Compound & Symmetry & Case & Theory & E_strained − E_unstrained [meV atom⁻¹] & Uniaxial stress (tension positive) [GPa] \\
\hline
Ba₃Lu₄O₉ & No. 146 & [11̄00] axis strained uniaxially by -0.75% & PBEsol & 0.448 & -1.207 \\